1. Nb$_3$N$_2$ (R$\bar{3}$c): OFR2 electronic density of states near the Fermi level (within about 0.4 eV) 0.454 states/eV per atom
2. InSe$_2$, neutral Se$_{\mathrm{In}}$ center in a sheet, 24-atom supercell: r2SCAN meta-GGA out-of-plane distance between the outermost atoms 8.148 Å, avg. 1NN radial relaxation around the defect (+ outward, − inward) -0.003 Å, maximum host-atom displacement 0.129 Å
3. FeSi-type PtAl, Mo$_{\mathrm{Al}}$ center, site fraction 1/16: r2SCAN meta-GGA lattice parameter a 4.899 Å, average of the 7 shortest interatomic distances from the doping site 2.689 Å, volumetric strain based on volume per atom 1.268 %
4. Sn$_4$PSe$_3$ (I4/mmm), (100) slab, 14.5 Å slab: r2SCAN meta-GGA γ$_{surf}$ 0.23 J/m²
5. L12 PtNi$_3$ (Pm$\bar{3}$m), Ta$_{\mathrm{Ni}}$ center, site fraction 1/24: r2SCAN meta-GGA substitutional energy -1.34 eV
6. Hf2Fe2Zn (P4/mbm): r2SCAN meta-GGA electronic density of states near the Fermi level (within about 0.4 eV) 0.812 states/eV per atom, spin polarisation of the electronic states near the Fermi level -9.43 %, maximum site-projected spin moment 2.250 Bohr magnetons
7. AuAlGeSe$_4$ (C2): DFT (PBEsol) effective mass of electrons 0.11 mₑ
8. Zn$_7$Al (P$\bar{6}$m2), neutral V$_{\mathrm{Al}}$ center, Zn-rich limit, 48-atom supercell: r2SCAN meta-GGA formation energy 0.44 eV